Simulation summary

sX-LDA run on NaSc2NbN4 (Fmm2) finished: theoretical energy band gap = 1.76 eV